Simulation summary

When TaCo6Cu (No. 123) (+2% uniaxial deformation along [001]) is calculated with EAM (force field), the E(ε) − E(0) is 1.594 meV atom⁻¹ and the σ (uniaxial, tension positive) is 2.190 GPa.
When SC16 gallium arsenide (-3% uniaxial deformation along [111]) is calculated with PBEsol, the E(ε) − E(0) is 6.586 meV atom⁻¹ and the σ (uniaxial, tension positive) is -3.445 GPa.
When Co4CuAl5 (No. 166) ((0001)-plane biaxial strain: +1%) is calculated with CHGNet 0.3.0 (machine-learned potential), the E(ε) − E(0) is 1.944 meV atom⁻¹ and the mean biaxial stress (tension positive) is 2.616 GPa.
We ran r2SCAN on an atomically thin sheet of WMoS3Se (uniaxially strained in-plane by -1%, normal to a shortest lattice vector) and found that its E(ε) − E(0) is 1.265 meV atom⁻¹ and its uniaxial membrane stress (negative in compression) is -1.368 N/m.
We ran PET-OMAD-S (machine-learned potential) on gamma titanium aluminide ([110]–[001] shear strain: +1.5%) and found that its E(ε) − E(0) is 1.219 meV atom⁻¹ and its shear stress σs is 1.639 GPa.
When Cu4AlGa2BS8 (No. 5) ((001)-plane biaxial strain: -1.5%) is calculated with MACE-MPA-0 (machine-learned potential), the E(ε) − E(0) is 3.626 meV atom⁻¹ and the mean biaxial stress (tension positive) is -2.196 GPa.
When Rb4SiO4 (rubidium orthosilicate) (No. 2) (-1% uniaxial deformation along [100]) is calculated with r2SCAN, the E(ε) − E(0) is 0.302 meV atom⁻¹ and the σ (uniaxial, tension positive) is -0.448 GPa.
When Rb2K2ZnP2 (No. 166) (+3.6% uniaxial deformation along [1-100]) is calculated with LDA, the E(ε) − E(0) is 3.896 meV atom⁻¹ and the σ (uniaxial, tension positive) is 1.020 GPa.